Simulation summary

SrNiAl2 (space group R3m), (11-20) facet, slab thickness = 4.2 Å by DFT (PBEsol) => surface energy 1.1 J/m²
YScAl2N4 (space group R3m), (11-20) facet, slab thickness = 6.2 Å by r2SCAN meta-GGA => surface energy 2.0 J/m²
TaW6 (space group I4/mmm), (100) surface, 6.3 Å film by EAM (force field) => surface energy 2.9 J/m²
ScPtIn2 (space group Cmcm), (001) facet, slab thickness = 15.1 Å by PET-MAD-S 1.6 (machine-learned potential) => surface energy 1.2 J/m²
AgMnO4 (space group P21/c), (010) facet, slab thickness = 4.2 Å by HSE06 hybrid DFT => surface energy 0.1 J/m²
Cs2NaFeH6 (space group P-3m1), (11-20) facet, slab thickness = 6.2 Å by DFT (PBEsol) => surface energy 0.2 J/m²
NbFeNi2 (space group I4/mmm), (100) facet, slab thickness = 3.6 Å by DFT (PBEsol) => surface energy 2.7 J/m²
Ag2Cu2TeO6 (space group C2/m), (010) facet, slab thickness = 13.2 Å by HSE06 hybrid DFT (remark: not the ground state) => surface energy 0.9 J/m²